First-principles data

## breakup of surface-bound HCOOH into adsorbed HCO and OH fragments on the (111) face of rhodium already carrying 3.0 CH2CHCH2 per square nanometer, 1.01 nm² of surface per periodic cell
r2SCAN+rVV10//rev-vdW-DF2 results
remark: not checked against measurements; the slab's lower magnetic state isn't used
ΔE of reaction with adsorbates at infinite separation: -0.33 eV

## amorphous GaZnO_x (Ga/Zn = 1/1), O atom (bonded to 2 Ga and 1 Zn; 3.62 Å from the defect) at interstitial H (charge -1; as H on metal; nearest metals Zn at 1.6 Å, Zn at 1.8 Å, Ga at 3.1 Å, Ga at 3.2 Å and Zn at 3.3 Å)
LAK on r2SCAN geometries results
remark: such values missed their lab check; a learned potential made the glass; usually not the lowest form at this charge
oxygen-17 quadrupolar coupling C_Q: 4.75 MHz

## Mn-doped InGaZnO4 (R3m, 11.1% of In sites substituted, 1.4×10²¹ cm⁻³), layered Ga/Zn ordering, periodically repeated neutral impurities, r2SCAN lattice of the pure host crystal, spin-orbit coupling not included
HSE06 on r2SCAN geometries results
remark: not checked against measurements; one dopant per cell can't show mixed charge states
number of mobile carriers per dopant in the bands of the host: 0.00

## elementary step cyclo[CH(SiI2)CHCHCHCH]* → cyclo[CH(SiI)CHCHCHCH]* + I* on tetragonal MoSi2(110) with mixed Mo/Si termination
harmonic transition-state theory on RPBE//rev-vdW-DF2 results
remark: the saddle has no imaginary mode on a rigid slab
log10 of the rate constant of the forward reaction in s⁻¹ at 200 °C: 5.0
log10 of the rate constant of the forward reaction in s⁻¹ at 300 °C: 6.3
log10 of the rate constant of the forward reaction in s⁻¹ at 400 °C: 7.2
log10 of the reverse rate constant in s⁻¹ at 300 °C, per site at unit coverages: 5.6